Calculated properties

isolated Be⁰–Tc⁰ atom pair, lowest electronic state found, head-on collision, by centre-of-mass energy by scalar-relativistic Hartree-Fock (remark: not checked against measurements) → r_min(E = 1000 eV) 0.3547 Å, r_min(E = 3000 eV) 0.2135 Å
isolated K⁰–As⁰ atom pair, lowest electronic state found, head-on collision, by centre-of-mass energy by scalar-relativistic Hartree-Fock (remark: not checked against measurements) → r_min(E = 1 eV) 2.439 Å, r_min(E = 3 eV) 2.146 Å, r_min(E = 10 eV) 1.692 Å, r_min(E = 30 eV) 1.354 Å, r_min(E = 100 eV) 1.042 Å, r_min(E = 300 eV) 0.764 Å
an isolated pair of neutral P and As atoms, lowest electronic state found, head-on collision, by centre-of-mass energy by scalar-relativistic Hartree-Fock (remark: not checked against measurements) → r_min(E = 1000 eV) 0.500 Å, r_min(E = 3000 eV) 0.329 Å
isolated Rh⁰–La⁰ atom pair, lowest electronic state found, head-on collision, by centre-of-mass energy by scalar-relativistic Hartree-Fock (remark: not checked against measurements) → r_min(E = 1 eV) 1.898 Å, r_min(E = 3 eV) 1.798 Å, r_min(E = 10 eV) 1.630 Å, r_min(E = 30 eV) 1.438 Å, r_min(E = 100 eV) 1.199 Å, r_min(E = 300 eV) 0.975 Å
isolated Te⁰–Pt⁰ atom pair, lowest electronic state found, head-on collision, by centre-of-mass energy by scalar-relativistic Hartree-Fock (remark: not checked against measurements; lacks spin-orbit coupling, which matters here) → r_min(E = 1 eV) 2.036 Å, r_min(E = 3 eV) 1.932 Å, r_min(E = 10 eV) 1.752 Å, r_min(E = 30 eV) 1.539 Å, r_min(E = 100 eV) 1.277 Å
isolated Ga⁰–Ba⁰ atom pair, lowest electronic state found, head-on collision, by centre-of-mass energy by scalar-relativistic LDA (remark: not checked against measurements) → r_min(E = 1 eV) 2.211 Å, r_min(E = 3 eV) 2.026 Å, r_min(E = 10 eV) 1.749 Å, r_min(E = 30 eV) 1.465 Å, r_min(E = 100 eV) 1.151 Å, r_min(E = 300 eV) 0.896 Å
an isolated pair of neutral Mg and Zr atoms, lowest electronic state found, head-on collision, by centre-of-mass energy by scalar-relativistic LDA (remark: not checked against measurements) → r_min(E = 1000 eV) 0.4966 Å, r_min(E = 3000 eV) 0.3248 Å
isolated P⁰–Mo⁰ atom pair, lowest electronic state found, head-on collision, by centre-of-mass energy by scalar-relativistic ωB97M-V (remark: not checked against measurements) → r_min(E = 1000 eV) 0.529 Å, r_min(E = 3000 eV) 0.3581 Å